First-principles data

Hf3SnO8 in Amm2, +0.75% uniaxial strain parallel to [001]
functional: DFT (PBE)
longest distance from Sn to its first shell of neighbours: 2.080 Å
mean transverse strain: -0.080 %

SnGe3Te4 in Pm, -3% isotropic strain within the (001) plane
functional: rev-vdW-DF2
longest distance from Sn to its first shell of neighbours: 3.179 Å
strain normal to the (001) plane: 0.800 %

SnGe5N8 in Pm, -1.2% isotropic strain within the (001) plane
functional: DFT (r2SCAN)
longest distance from Sn to its first shell of neighbours: 2.024 Å
strain normal to the (001) plane: 0.902 %

copper cobalt tin selenide in C2, +3% isotropic strain within the (001) plane
functional: DFT (PBE)
longest distance from Sn to its first shell of neighbours: 2.682 Å
strain normal to the (001) plane: -2.402 %

Cu2Ni3Sn2 in Cm, -1.2% isotropic strain within the (100) plane
functional: DFT (PBE)
longest distance from Sn to its first shell of neighbours: 3.185 Å
strain normal to the (100) plane: 2.268 %

GeSnO3 in Amm2, under 7.5 GPa pressure
functional: DFT (PBE)
longest distance from Sn to its first shell of neighbours: 2.142 Å
change in volume: -5.675 %

SnPb2SiGe4 in Amm2, +1.5% isotropic strain within the (010) plane
functional: DFT (r2SCAN)
longest distance from Sn to its first shell of neighbours: 2.671 Å
strain normal to the (010) plane: -0.780 %

SnSSe in Cm, +2% uniaxial strain along [010]
functional: PBE+D3(BJ)
longest distance from Sn to its first shell of neighbours: 2.730 Å

SnGe8Si in Cm, +3% biaxial strain in the (001) plane
functional: DFT (PBEsol)
longest distance from Sn to its first shell of neighbours: 2.679 Å
strain normal to the (001) plane: -1.864 %

Sn9Si7 in Cmm2, -1.6% biaxial strain in the (001) plane
functional: DFT (PBEsol)
longest distance from Sn to its first shell of neighbours: 2.764 Å
strain normal to the (001) plane: 1.472 %

SnSi5Ge6 in C2, +3% uniaxial strain along [010]
functional: DFT (PBEsol)
longest distance from Sn to its first shell of neighbours: 2.613 Å
mean transverse strain: -0.803 %

Ag2CuSn in P21/m, -2.25% isotropic strain within the (010) plane
functional: DFT (r2SCAN)
longest distance from Sn to its first shell of neighbours: 3.214 Å
strain normal to the (010) plane: 2.689 %